First-principles data

r2SCAN, from the optical spectrum gives LaSnO (space group P4/nmm) a plasma frequency of the conduction electrons of 4.43 eV. DFT (r2SCAN) predicts that HgEr$_{4}$S$_{2}$ (space group Cmcm) has a ΔH$_{f}$ of -1.51 eV per atom.